{"formula": "Aurivillius-phase SBT", "sg": "Cmc2_1, No. 36", "case": "phosphorus atom occupying a bismuth lattice site (PBi)", "xc": "DFT-HSE06", "remark": "the host's gap is unsure", "(2+/0) charge transition level above the VBM [eV]": 2.91, "(2+/0) charge transition level below the CBM [eV]": 0.85}
{"formula": "Al2SbAs", "sg": "P-4m2, No. 115", "case": "rhodium atom occupying an aluminum lattice site (RhAl), an ordered alloy", "xc": "DD-RSH-CAM", "remark": "spin-orbit coupling matters here, and is left out; less sure for a partly filled d or f shell", "(1+/0) charge transition level above the VBM [eV]": 0.14, "(1+/0) charge transition level below the CBM [eV]": 1.28, "(0/1-) charge transition level above the VBM [eV]": 1.05, "(0/1-) charge transition level below the CBM [eV]": 0.37}
{"formula": "excess Co atom in non-crystalline La2Hf2O7", "case": "mean over cells' lowest sites", "xc": "DFT-r2SCAN", "remark": "not checked against measurements; a learned potential made the glass", "(3+/2+) charge transition level above the VBM [eV]": 1.03, "(2+/1+) charge transition level above the VBM [eV]": 2.51, "(1+/0) charge transition level above the VBM [eV]": 3.12, "(0/1-) charge transition level above the VBM [eV]": 3.35}
{"formula": "monoclinic hafnium dioxide", "sg": "P2_1/c, No. 14", "case": "titanium–hydrogen complex (Ti_Hf–H_i), net spin 0 μB at charge -1 and 1 μB at charge -2, in a metastable form at charge -2", "xc": "HISS", "remark": "one charge is never the lowest (negative U); the pair isn't bound at some charges; this method missed its lab check", "(1-/2-) charge transition level above the VBM [eV]": 4.67, "(1-/2-) charge transition level below the CBM [eV]": 1.91}
{"formula": "monoclinic zirconium oxide", "sg": "P2_1/c, No. 14", "case": "gold atom occupying a zirconium lattice site (AuZr), net spin 0 μB at charge +1 and 1 μB at charge 0", "xc": "HISS", "remark": "one charge is never the lowest (negative U); this method missed its lab check", "(1+/0) charge transition level above the VBM [eV]": 2.17, "(1+/0) charge transition level below the CBM [eV]": 3.97}
{"formula": "4H-carborundum", "case": "vacancy–hydrogen complex (V_Si–H_i), on the hexagonal site of Si, net spin 1 μB at charge 0 and 2 μB at charge -1", "xc": "DFT-r2SCAN", "remark": "may be a broken-symmetry spin state; the spin is unsure; this method missed its lab check", "(0/1-) charge transition level above the VBM [eV]": 1.05, "(0/1-) charge transition level below the CBM [eV]": 1.56}
{"formula": "diamond cubic elemental silicon", "case": "platinum–fluorine complex (Pt_Si–F_i), net spin 0 μB at charge +1 and 1 μB at charge 0, in a metastable form at charge +1", "xc": "HISS", "remark": "this method missed its lab check", "(1+/0) charge transition level above the VBM [eV]": 0.71, "(1+/0) charge transition level below the CBM [eV]": 0.71}
{"formula": "wurtzite aluminium nitride", "case": "scandium–vacancy complex (ScAl–VAl), net spin 2 μB at charge -1 and 1 μB at charge -2", "xc": "DD-r2SCAN", "(1-/2-) charge transition level above the VBM [eV]": 2.96, "(1-/2-) charge transition level below the CBM [eV]": 3.69}
{"formula": "diamond-cubic germanium", "sg": "Fd-3m, No. 227", "case": "phosphorus–antimony complex (PGe–SbGe), net spin 1 μB at charge +1 and 0 μB at charge 0", "xc": "DFT-HSE06", "remark": "one charge is never the lowest (negative U); it has rearranged away from the named sites; the pair isn't bound at some charges", "(1+/0) charge transition level above the VBM [eV]": 0.31, "(1+/0) charge transition level below the CBM [eV]": 0.48}
{"formula": "wurtzite gallium(III) nitride", "sg": "P6_3mc, No. 186", "case": "calcium–phosphorus complex (CaGa–PN), net spin 0 μB at charge +3 and 1 μB at charge +2, in a metastable form at charge +3", "xc": "DD-r2SCAN", "remark": "it has rearranged away from the named sites; one charge is never the lowest (negative U); the same atoms are lower as another defect", "(3+/2+) charge transition level above the VBM [eV]": 0.28, "(3+/2+) charge transition level below the CBM [eV]": 3.41}
{"formula": "alpha-aluminium oxide", "case": "silicon–hydrogen complex (Si_Al–H_i), net spin 0 μB at charge 0 and 1 μB at charge -1", "xc": "DFT-r2SCAN", "remark": "this method missed its lab check", "(0/1-) charge transition level above the VBM [eV]": 5.61, "(0/1-) charge transition level below the CBM [eV]": 1.54}